{"formula": "InAg₂AlO₄", "sg": "P3̄m1", "xc": "DFT-r2SCAN", "ρ_calc [g/cm^3]": 6.825, "mean nearest-neighbour (NN) spacing [Å]": 2.058, "a-axis length [Å]": 3.071, "c [Å]": 12.56, "mean bond length between the Al site and its 6 nearest neighbours [Å]": 1.991}
{"formula": "Tl₃LiFr₂Cl₆", "sg": "Amm2", "xc": "DFT-r2SCAN", "ρ_calc [g/cm^3]": 4.740, "mean nearest-neighbour (NN) spacing [Å]": 2.968, "a-axis length [Å]": 6.481, "b [Å]": 6.641, "c [Å]": 20.82, "d_avg (Li site to first-shell neighbours) [Å]": 2.253}
{"formula": "ZrHf₂Ca₃Sb₆", "sg": "Cm", "xc": "DFT-r2SCAN", "ρ_calc [g/cm^3]": 6.301, "mean nearest-neighbour (NN) spacing [Å]": 2.983, "a-axis length [Å]": 7.292, "b [Å]": 12.62, "c [Å]": 7.824, "interaxial angle β in the conventional cell [degrees]": 108.1}
{"formula": "In₂CsRbSe₄", "sg": "P6̄m2", "xc": "DFT-r2SCAN", "ρ_calc [g/cm^3]": 5.332, "mean nearest-neighbour (NN) spacing [Å]": 2.978, "a-axis length [Å]": 4.115, "c [Å]": 16.23, "mean bond length between the In site and its 6 nearest neighbours [Å]": 2.805}
{"formula": "GaIn₃N₂Sb₂", "sg": "C2/m", "xc": "DFT-r2SCAN", "ρ_calc [g/cm^3]": 7.029, "mean nearest-neighbour (NN) spacing [Å]": 2.459, "a-axis length [Å]": 12.87, "b [Å]": 3.635, "c [Å]": 7.214, "interaxial angle β in the conventional cell [degrees]": 106.2}
{"formula": "AgCu₃Ta₆", "sg": "Amm2", "xc": "DFT-r2SCAN", "ρ_calc [g/cm^3]": 14.31, "mean nearest-neighbour (NN) spacing [Å]": 2.720, "a-axis length [Å]": 4.651, "b [Å]": 4.651, "c [Å]": 14.85, "mean bond length between the Cu site and its 14 nearest neighbours [Å]": 2.902}
{"formula": "VSn₃S₇Te", "sg": "P3m1", "xc": "rVV10", "ρ_calc [g/cm^3]": 4.470, "mean nearest-neighbour (NN) spacing [Å]": 2.593, "a-axis length [Å]": 3.700, "c [Å]": 23.79, "mean bond length between the V site and its 3 nearest neighbours [Å]": 2.384}
{"formula": "SnSi3", "sg": "R3m", "xc": "DFT-r2SCAN", "ρ_calc [g/cm^3]": 3.581, "mean nearest-neighbour (NN) spacing [Å]": 2.416, "a-axis length [Å]": 4.046, "c [Å]": 19.92, "mean bond length between the Sn site and its 4 nearest neighbours [Å]": 2.549}
{"formula": "WHf", "sg": "Fd3̄m", "xc": "DFT-r2SCAN", "ρ_calc [g/cm^3]": 16.59, "mean nearest-neighbour (NN) spacing [Å]": 2.866, "a-axis length [Å]": 6.620, "mean bond length between the Hf site and its 8 nearest neighbours [Å]": 2.866}
{"formula": "Al₂Nb₂Zr", "sg": "P4/mbm", "xc": "DFT-r2SCAN", "ρ_calc [g/cm^3]": 6.073, "mean nearest-neighbour (NN) spacing [Å]": 2.661, "a-axis length [Å]": 7.236, "c [Å]": 3.457, "mean bond length between the Nb site and its 6 nearest neighbours [Å]": 2.756}
{"formula": "RhMgRbH₆", "sg": "F4̄3m", "xc": "DFT-r2SCAN", "ρ_calc [g/cm^3]": 3.494, "mean nearest-neighbour (NN) spacing [Å]": 1.877, "a-axis length [Å]": 7.464, "mean bond length between the Rb site and its 12 nearest neighbours [Å]": 2.647}
{"formula": "Sc2HfAu2", "sg": "P-3m1", "xc": "DFT-r2SCAN", "ρ_calc [g/cm^3]": 10.00, "mean nearest-neighbour (NN) spacing [Å]": 2.825, "a-axis length [Å]": 4.605, "c [Å]": 5.988, "mean bond length between the Au site and its 11 nearest neighbours [Å]": 3.046}
{"formula": "Al₂Ni₄TiSc", "sg": "P4/mmm", "xc": "DFT-r2SCAN", "ρ_calc [g/cm^3]": 6.079, "mean nearest-neighbour (NN) spacing [Å]": 2.541, "a-axis length [Å]": 4.182, "c [Å]": 5.959, "mean bond length between the Ni site and its 14 nearest neighbours [Å]": 2.738}
{"formula": "In₄YP₅", "sg": "I4̄m2", "xc": "DFT-r2SCAN", "ρ_calc [g/cm^3]": 4.346, "mean nearest-neighbour (NN) spacing [Å]": 2.581, "a-axis length [Å]": 4.223, "c [Å]": 30.12, "mean bond length between the P site and its 4 nearest neighbours [Å]": 2.595}
{"formula": "Al₃Nb", "sg": "R3̄m", "xc": "DFT-r2SCAN", "ρ_calc [g/cm^3]": 4.617, "mean nearest-neighbour (NN) spacing [Å]": 2.805, "mean separation ⟨d⟩ between niobium and its 12 closest neighbors [Å]": 2.807, "experiment": "Al3Nb (I4/mmm): density 4.5 g/cm³"}
{"formula": "PdMg₂", "sg": "I4/mcm", "xc": "DFT-r2SCAN", "ρ_calc [g/cm^3]": 4.563, "mean nearest-neighbour (NN) spacing [Å]": 2.720, "a-axis length [Å]": 6.318, "c [Å]": 5.652, "mean bond length between the Pd site and its 10 nearest neighbours [Å]": 2.742}
{"formula": "Mo2GeSi3", "sg": "Cm", "xc": "DFT-r2SCAN", "ρ_calc [g/cm^3]": 7.009, "mean nearest-neighbour (NN) spacing [Å]": 2.593, "a-axis length [Å]": 8.542, "b [Å]": 3.231, "c [Å]": 6.468, "interaxial angle β in the conventional cell [degrees]": 112.2}
{"formula": "Cu₃KSe₂", "sg": "P3̄m1", "xc": "DFT-r2SCAN", "ρ_calc [g/cm^3]": 4.227, "mean nearest-neighbour (NN) spacing [Å]": 2.474, "a-axis length [Å]": 5.197}
{"formula": "BiGaCdTe", "sg": "R3m", "xc": "DFT-r2SCAN", "ρ_calc [g/cm^3]": 6.412, "mean nearest-neighbour (NN) spacing [Å]": 2.743, "a-axis length [Å]": 4.540, "c [Å]": 22.58, "mean bond length between the Ga site and its 4 nearest neighbours [Å]": 2.743}
{"formula": "IrAgLi₂Cl₆", "sg": "P3̄m1", "xc": "DFT-HSE06", "ρ_calc [g/cm^3]": 2.927, "mean nearest-neighbour (NN) spacing [Å]": 2.380, "a-axis length [Å]": 7.025, "c [Å]": 6.989, "mean bond length between the Li site and its 9 nearest neighbours [Å]": 3.472}
{"formula": "Al₃Rh", "sg": "C2/c", "xc": "DFT-r2SCAN", "ρ_calc [g/cm^3]": 5.254, "mean nearest-neighbour (NN) spacing [Å]": 2.616, "a-axis length [Å]": 5.401, "b [Å]": 11.03, "c [Å]": 4.639, "interaxial angle β in the conventional cell [degrees]": 122.7}
{"formula": "HfSi₇", "sg": "Fm3̄m", "xc": "DFT-r2SCAN", "ρ_calc [g/cm^3]": 5.275, "mean nearest-neighbour (NN) spacing [Å]": 2.753, "a-axis length [Å]": 7.788, "mean bond length between the Si site and its 12 nearest neighbours [Å]": 2.753}
{"formula": "Rh₃Ru", "sg": "P6₃/mmc", "xc": "DFT-r2SCAN", "ρ_calc [g/cm^3]": 12.44, "mean nearest-neighbour (NN) spacing [Å]": 2.663, "a-axis length [Å]": 5.406, "c [Å]": 4.322, "mean bond length between the Ru site and its 12 nearest neighbours [Å]": 2.683}
{"formula": "In₂Pd₃W", "sg": "P4/mmm", "xc": "DFT-r2SCAN", "ρ_calc [g/cm^3]": 12.25, "mean nearest-neighbour (NN) spacing [Å]": 2.807, "a-axis length [Å]": 2.933, "c [Å]": 11.54, "mean bond length between the Pd site and its 12 nearest neighbours [Å]": 2.864}
{"formula": "RuW", "sg": "Cmmm", "xc": "DFT-r2SCAN", "ρ_calc [g/cm^3]": 16.01, "mean nearest-neighbour (NN) spacing [Å]": 2.618, "a-axis length [Å]": 6.063, "b [Å]": 6.765, "c [Å]": 2.882, "mean bond length between the W site and its 14 nearest neighbours [Å]": 2.883}
{"formula": "W2V2CN3", "sg": "Pm", "xc": "DFT-r2SCAN", "ρ_calc [g/cm^3]": 11.37, "mean nearest-neighbour (NN) spacing [Å]": 2.074, "a-axis length [Å]": 5.080, "b [Å]": 2.945, "c [Å]": 5.434, "interaxial angle β in the conventional cell [degrees]": 109.8}
{"formula": "Cd₃Ca₂SrSe₆", "sg": "C2", "xc": "DFT-r2SCAN", "ρ_calc [g/cm^3]": 5.335, "mean nearest-neighbour (NN) spacing [Å]": 2.835, "a-axis length [Å]": 7.128, "b [Å]": 12.60, "c [Å]": 7.154, "interaxial angle β in the conventional cell [degrees]": 108.5}
{"formula": "LiCaP", "sg": "P63/mmc", "xc": "DFT-r2SCAN", "ρ_calc [g/cm^3]": 2.239, "mean nearest-neighbour (NN) spacing [Å]": 2.658, "a-axis length [Å]": 4.244, "c [Å]": 7.415, "mean bond length between the Ca site and its 12 nearest neighbours [Å]": 3.072}
{"formula": "Ag2InO4", "sg": "I41/a", "xc": "DFT-r2SCAN", "ρ_calc [g/cm^3]": 7.808, "mean nearest-neighbour (NN) spacing [Å]": 2.085, "a-axis length [Å]": 5.777, "c [Å]": 10.06, "mean bond length between the Ag site and its 4 nearest neighbours [Å]": 2.069}
{"formula": "PtPdSi₂", "sg": "Pmn2₁", "xc": "DFT-r2SCAN", "ρ_calc [g/cm^3]": 9.952, "mean nearest-neighbour (NN) spacing [Å]": 2.423, "a-axis length [Å]": 3.559, "b [Å]": 5.585, "c [Å]": 6.006, "mean bond length between the Pd site and its 10 nearest neighbours [Å]": 2.671}
{"formula": "Pt₄S₃Se₃Te₂", "sg": "P3m1", "xc": "r2SCAN+rVV10", "ρ_calc [g/cm^3]": 8.568, "mean nearest-neighbour (NN) spacing [Å]": 2.500, "a-axis length [Å]": 3.713, "c [Å]": 22.22, "d_avg (Pt site to first-shell neighbours) [Å]": 2.501}
{"formula": "beta1-Ni₃Si", "case": "-1% strain applied along the [110] axis", "xc": "DFT-r2SCAN", "ρ_calc [g/cm^3]": 8.190, "mean nearest-neighbour (NN) spacing [Å]": 2.425, "d_min(Ni–first shell) [Å]": 2.425, "largest Ni–ligand distance in the first coordination shell [Å]": 2.452, "mean transverse normal strain [%]": 0.276, "experiment": "unstrained Ni3Si (Pm-3m): density 7.87 g/cm³"}